Computed values

LuHgSn2 (No. 129)
functional: r2SCAN+rVV10+SOC
density of states within about 0.2 eV of the Fermi level: 0.421 states/eV per atom

Nb2Fe3Al (P4/mmm)
functional: PBEsol+SOC
density of states within about 0.2 eV of the Fermi level: 0.710 states/eV per atom
largest spin moment on one atom: 1.077 μB
largest orbital moment on one atom, in size: 0.021 μB

ordered CeCoSi0.5Ge0.5H (No. 99)
functional: PBEsol+SOC
density of states within about 0.2 eV of the Fermi level: 1.416 states/eV per atom

MgCo2 (No. 227)
functional: WC
density of states within about 0.2 eV of the Fermi level: 1.233 states/eV per atom
spin polarisation near the Fermi level: -64.62 %
largest spin moment on one atom: 1.493 μB